According to revPBE, Co3NiSi8 [Pmmm] has a density of states within about 0.4 eV of the Fermi level of 0.274 states/eV per atom.

According to GFN1-xTB (tight binding), NbW3S8 [P-6m2, no. 187] (+1% uniaxial strain along [0001]) has a volume of 17.1 Å³/atom.

According to HSEsol, a two-dimensional (2D) nanosheet of GeSnS2Se2 (-2.4% uniaxial strain along a shortest lattice vector) has a theoretical smallest direct gap of 1.316 eV.

At the PBEsol level, Sr2TiSnO6 [P4/mmm, no. 123] (+1.12% shear strain between [001] and [100]) (remark: doubtful) shows a mean electron effective mass of 1.79 m_e.

At the PBE level, RuNiCu [Fmm2, no. 42] shows a lattice constant a of 2.728 Å, a lattice constant b of 4.297 Å, a lattice constant c of 12.88 Å, a density of 9.825 g/cm³, a mean distance to the nearest neighbour of 2.488 Å and a shortest distance from Ru to its first shell of neighbours of 2.521 Å.

At the Stillinger-Weber (force field) level, ordered CdS0.5Se0.5 [P3m1, no. 156] (P3m1 order with 38% unlike pairs) shows a volume of 26.2 Å³/atom.

According to PBE, Na2Mn2CS [P4mm, no. 99] (remark: doubtful: it includes the strain energy of another functional's geometry) has a formation energy of -0.17 eV/atom.

According to PET-MAD-S 1.6 (machine-learned potential), Ag3ScF2Cl4 [I4/mmm, no. 139] has a volume of 28.1 Å³/atom.

According to r2SCAN, NaYAsBr [R3m, no. 160] (+2% biaxial strain in the (0001) plane) (remark: without LO-TO splitting) has a highest zone-center phonon frequency of 199 cm-1.

At the r2SCAN level, H2MnFeO4 [Pmc21, no. 26] (-0.5% uniaxial strain along [010]) shows a volume of 8.4 Å³/atom.

At the WC level, LuAlO3 [Imma, no. 74] (+3% shear strain between [100] and [010]) shows a theoretical band gap of 4.52 eV.

At the PBE level, HfZrN [Cmmm] (-3.6% biaxial strain in the (100) plane) shows a lattice constant a of 7.712 Å, a lattice constant b of 7.408 Å, a lattice constant c of 3.162 Å, a density of 10.43 g/cm³, a mean distance to the nearest neighbour of 2.206 Å and a shortest distance from Zr to its first shell of neighbours of 2.188 Å.

According to rigid-ion Morse (force field), ordered Mg0.5Zn0.5O [P-6m2, no. 187] (-1.5% biaxial strain in the (10-10) plane) has a volume of 10.9 Å³/atom.

At the PBE level, a sheet of ZrSSe (on the lattice of SnSSe) shows a mean distance to the nearest neighbour of 2.625 Å, a height between the outermost atoms of 2.989 Å and a mean distance from the Zr site to its 6 nearest neighbours of 2.649 Å.

According to PBEsol+D3, PbZnI4 [P3m1, no. 156] has a hole mass (harmonic mean over directions) of 0.657 m_e.

According to LDA, KGe3P3 [Pmc21, no. 26] (+2.4% biaxial strain in the (001) plane) has a volume of 24.5 Å³/atom.